First-principles data

Si-I, O_Si center, charge -1, 1 unpaired electron, O relaxed off the site, like an interstitial beside a vacancy, no free-carrier scattering by HSE06 (partly with r2SCAN force constants) + T-matrix and Boltzmann transport (remark: the same calculation in r2SCAN missed its lab check on dopants that give free carriers; leaves out scattering by the defect's spin or reorientation; from a small supercell, whose images affect the defect strongly) → lattice thermal conductivity at 300 K (1e17 defects/cm³) 173 W/(m K), lattice thermal conductivity at 300 K (1e18 defects/cm³) 166 W/(m K), lattice thermal conductivity at 300 K (1e19 defects/cm³) 132 W/(m K), lattice thermal conductivity at 300 K (1e20 defects/cm³) 66.2 W/(m K)
clean GaN (101̄0), reaction N2H4(g) → NH2* + NH2* (dissociative adsorption; NH2 goes to the Ga atom and NH2 to the N atom) at two top atoms that surface each other across a trough (bare Ga and bare N), 1.32 nm² cell by RPBE//r2SCAN+rVV10 (remark: r2SCAN+rVV10 missed its lab check on barriers) → activation barrier (from the adsorbed state) 2.24 eV, transition-state energy (relative to the separated reactants) 1.02 eV, reverse barrier 1.88 eV
A15 Nb₃Te, r2SCAN structure by r2SCAN+SOC + Boltzmann transport with a constant mean free path (remark: not checked against measurements) → transverse orbital magnetoresistance Δρ/ρ (averaged over three axes, with field times mean free path at 100 T nm) 1.5 %, transverse orbital magnetoresistance Δρ/ρ (averaged over three axes, with field times mean free path at 1000 T nm) 35 %, longitudinal orbital magnetoresistance Δρ/ρ (averaged over three axes, with field times mean free path at 100 T nm) 0.27 %, longitudinal orbital magnetoresistance Δρ/ρ (averaged over three axes, with field times mean free path at 1000 T nm) 4.4 %
amorphous Si3N4 with 4.3 NH2 and 4.3 NH per nm², reaction [C2H2N3]* + MoO2Cl2 → Cl* + [C2H2N3]MoO2Cl at a full inhibitor layer of 1,2,4-triazole (bound by triazole + NH2* → C2H2N3* + NH3; 3.4 per nm²), 1.16 nm² cell, gas at 10 Pa by transition-state theory on optB88-vdW//r2SCAN+rVV10 (remark: not checked against measurements; an unconfirmed saddle; its edge-sharing tetrahedra may be unusually reactive; one patch of a glass that a learned potential made; the slab has a lower form; with estimated vibrations) → log10 of the net rate per site in s⁻¹, ignoring competing reactions (250 °C) -5.9, log10 of the net rate per site in s⁻¹, ignoring competing reactions (400 °C) -4.7, log10 of the net rate per site in s⁻¹, ignoring competing reactions (550 °C) -3.9
interstitial O₂ molecule in a-InGaZnO of composition In:Ga:Zn = 2:1:1, at a site beside a void where it rests at charge 0 as a triplet O2 molecule, with O bonded to In at 2.61 Å, and O bonded to Zn at 2.30 Å by HSE (remark: a learned potential made the glass; not checked against measurements, and a related check on crystals missed; one site in one model; includes a lasting rearrangement of the glass) → effective correlation energy U 0.33 eV
gaseous CF3CH2CHF2⁺, doublet, cation of: 1,1,1,3,3-pentafluoropropane by ωB97X-D3(BJ) (remark: the ion is at best metastable) → zero-point energy 1.714 eV
gas-phase dissociative ionization e⁻ + ZnMe(iPr) → ZnMe⁺ + iPr + 2 e⁻ by CCSD(T)//ωB97X-D3(BJ) (remark: not checked against measurements) → thermochemical threshold energy at 0 K 10.08 eV
borophosphosilicate glass with a 3:2:14 molar ratio of boron to phosphorus to silicon (model composition Si₂₈B₆P₄O₇₅), reaction Si-O + H2 → Si-H + H-O of one molecule with one Si-O bond, at one 1.61 Å bond picked as typical, with the attacked Si bonded to 4 O, and the leaving O to 2 Si at an angle of 137° to the bond by r2SCAN+rVV10 (remark: the glass is a bond-switching model) → zero-point correction to the energy of the molecule beside the bond before it reacts (relative to the free gas and the empty glass) 0.09 eV, zero-point correction to the transition-state energy (relative to the free gas and the empty glass) 0.13 eV, zero-point correction to the reaction energy (from the free gas and the empty glass) 0.23 eV
oxidative addition reaction Ni(CO)₃ + SiH₂Cl₂ → NiH(SiHCl₂)(CO)₃ in the gas phase by ωB97X-D3(BJ) (remark: the bond is only partly broken in the product) → reaction entropy at 298 K and 1 bar -155.0 J/(mol K), zero-point contribution to the reaction enthalpy 4.1 kJ/mol
reaction SiH(OH)₂(g) + e⁻ → SiH(OH)(g) + OH⁻(g) by B2GP-PLYP-D3(BJ)//ωB97X-D3(BJ) (remark: not checked against measurements) → thermochemical threshold energy at 0 K 2.25 eV
HCl on the 2×1 Ge(100) surface, each dimer half OH- and half H-terminated, with the OH ends all on one side of the row, coverage 0.78 per nm², reacted: split into Cl (on Ge) and OH2 (with OH from the surface, unbound), 1 Cl-H bond opened by ωB97M-V//r2SCAN+rVV10 (remark: not checked against measurements; other products may be lower) → reactive adsorption energy from the gas (negative if exothermic) -1.26 eV
gas-phase dissociative electron attachment e⁻ + EtCp → C7H8⁻ (SMILES CCC1=CC=C[C]1) + H, parent molecule: ethylcyclopentadienyl radical by r2SCAN-D4//ωB97X-D3(BJ) (remark: not checked against measurements) → thermochemical threshold energy at 0 K 3.10 eV
gas-phase reaction NbH3Cp2 → NbH3Cp + Cp by a collision-limit estimate on r2SCAN-D4//PBE0-D3(BJ) with Lindemann falloff (remark: not checked against measurements) → log10 of an upper bound on the rate constant in s⁻¹ (300 °C, in 100 Pa of N2) -18.7
Σ17 [001] symmetric tilt grain boundary on the (410) plane of rocksalt HfN by r²SCAN (remark: not checked against measurements) → grain boundary energy 2.002 J/m², excess volume per area 0.84 Å
the first transition state in the aqueous cleavage of the Si-C bond of SiF3-CH(SiH3)2 (a cluster model of SiC or SiCO) by HF2⁻, 3 further explicit waters, etchant at 1 mol/L, associative path; at this point: Si-F forms by ωB97M-V/SMD//B3LYP-D4 → Si-C Wiberg bond order (bond to the leaving group) 0.80, intrinsic atomic orbital charge on the central Si 1.97 e, intrinsic atomic orbital charge on the leaving C -1.31 e, Si-F Wiberg bond order (forming bond) 0.15
LaLuO₃ (perovskite), (001) film at -1% biaxial strain, space group P21/m, pseudocubic axes a ≤ b by GGA-PBEsol (remark: the same calculation in PBEsol on the r2SCAN+rVV10 structure missed its lab check) → optical permittivity along a 4.72, optical permittivity along b 4.51, optical permittivity along c 4.74
Si4O5N2 on Si(001), Si atom (bonded to 2 O at 1.63 to 1.64 Å, 1 N at 1.72 Å and 1 Si at 2.52 Å; 1.4 Å from the defect's centre; 3.7 Å into the amorphous Si4O5N2 from the interface) at an O vacancy (charge 0; 4.8 Å into the amorphous Si4O5N2 from the interface) in a stack by HSE06 ΔSCF (remark: atoms' shifts narrowly missed their lab check; one small model of the interface; the frozen core made Si's shifts 12% too large in test molecules; includes this model's interface dipole) → core-level Si 2p binding-energy shift (relative to the mean line inside the Si without the defect) 2.93 eV
fluorinated α-Al2O3(0001), with 15.3 F per nm², reaction Al* + F* + Sn(acac)2(g) → Al(acac)* + SnF(acac)(g) at a top Al atom (originally bonded to 3 O and 3 F), 1.37 nm² cell by ωB97M-V//r2SCAN+rVV10 (remark: not checked against measurements) → reaction energy of the ligand's uptake 1.16 eV
Ge-Ge oxidation in Ge(GeH₃)(SiH₃)(OH)-GeH₃ (SiGe model cluster) by H₂O₂(aq), 3 further explicit waters, etchant at 1 mol/L, multistep oxidation by PBE0-D3(BJ)/SMD//B3LYP-D4 (remark: this method missed its lab check; ωB97M-V's barriers for Ge and SiGe are far above those from measured etch rates) → Gibbs energy barrier at 25 °C (largest rise from the reactants or any minimum reached first) 134.5 kJ/mol, log10 of the Eyring rate per bond in s⁻¹ (25 °C, 1 mol/L of etchant) -10.8
amorphous indium gallium zinc oxide with an atomic ratio of In:Ga:Zn = 4:1:1, O atom (bonded to 2 In and 1 Ga; 3.75 Å from the defect) at interstitial H (charge +1; as a hydroxyl; nearest metals In at 2.6 Å, Zn at 2.6 Å, In at 2.7 Å, In at 2.8 Å and Ga at 3.2 Å) by LAK on r2SCAN geometries (remark: such values missed their lab check; a learned potential made the glass) → quadrupole coupling C_Q of ¹⁷O 5.57 MHz
low-cristobalite SiO₂(101) with 4.9 single silanol groups per square nanometre, reaction O-Mo(NMe2)3* + H2O → O-Mo(NMe2)2(OH)* + HNMe2 (co-reactant's ligand exchange; following O-H* + Mo(NMe2)4 → O-Mo(NMe2)3* + HNMe2; the grafted Mo is bonded to one O of the surface), 1.63 nm² cell by r2SCAN+rVV10 (remark: this method missed its lab check on barriers; a lower path may exist; a structure isn't fully relaxed) → reverse barrier (from the adsorbed products) 0.36 eV, overall barrier (largest rise from any state to a later one, desorption included) 0.92 eV
CsCl-type AlPd by TASK (remark: not checked against measurements) → ballistic conductance per area (across the (001) plane) 0.892 ×10¹⁵ S/m², ballistic conductance per area (across the (110) plane) 0.912 ×10¹⁵ S/m², ballistic conductance per area (across the (111) plane) 0.948 ×10¹⁵ S/m², ballistic conductance per area (mean over all planes) 0.916 ×10¹⁵ S/m²
CuI on Al-terminated θ-CuAl₂(001) by optB88-vdW//rev-vdW-DF2 (remark: the same calculation in rev-vdW-DF2 missed its lab check) → adsorption energy (negative if bound) -3.18 eV, formation energy (against Cu(s), HI(g) and H2(g)) -1.60 eV
amorphous indium gallium zinc oxide with an atomic ratio of In:Ga:Zn = 10:1:1, Ga atom (with a share of the trapped electrons; neighbours O at 1.85 and 1.86 Å; nearest metal In at 2.90 Å; 2.86 Å from the defect) at an O vacancy holding one H (charge -1; as H on metal; the missing O was bonded to 3 In; nearest metals In at 2.1 Å, In at 2.2 Å, In at 2.4 Å, Ga at 2.9 Å and In at 3.5 Å) by r²SCAN (remark: such values missed their lab check; a learned potential made the glass; it may ionize in a larger cell; metals trap two of the electrons, and in HSE06 such forms are almost never as stable as charge +1; includes a lasting rearrangement of the glass) → quadrupole coupling C_Q of ⁷¹Ga 52.4 MHz, field-gradient asymmetry η 0.05